At the r²SCAN level, an H on metal at an O vacancy holding one H (charge +1) in amorphous In-Ga-Zn-O (In:Ga:Zn = 5:1:3) (remark: such values missed their lab check, which had only other elements; a learned potential made the glass; some sites aren't minima in HSE06; some sites include a lasting rearrangement of the glass) shows a size of the quadrupole coupling C_Q of ²H, mean over the 3 sites where it's bonded to 1 In and 1 Zn of 0.056 MHz.